First-principles data

crystal, symmetry, case, functional, remark, surface energy γ [J/m²]
CaLa2ZrO6, R-3, "(11-20)-oriented surface, 11.9-Å-thick slab", MACE-MPA-0 (machine-learned potential), -, 0.83
Ti3VFe4, P4/mmm, "(110) surface, 10.2 Å film", MACE-MPA-0 (machine-learned potential), -, 2.36
AgInTiS3, Cmcm, "(010) surface, 22.7 Å film", PBEsol, "doubtful: the k-mesh, or the interpolation on it, may be too coarse", 0.49
Ti3Ir2NiInAl2, Amm2, "(010)-oriented surface, 6.2-Å-thick slab", SevenNet-l3i5 (machine-learned potential), -, 2.16
Ti4Al3, P63/m, "(0001) surface, 11.2 Å film", PBEsol, -, 1.93
V4WRu, Cmmm, "(100)-oriented surface, 8.4-Å-thick slab", r2SCAN+SOC, -, 3.08
In2B2PAs3, Cm, "(010) surface, 5.6 Å film", r2SCAN+D3(BJ)-ATM, -, 0.45
TiCu3O4, Cm, "(010)-oriented surface, 4.4-Å-thick slab", HSE06, doubtful: it includes the strain energy of another functional's geometry, 0.69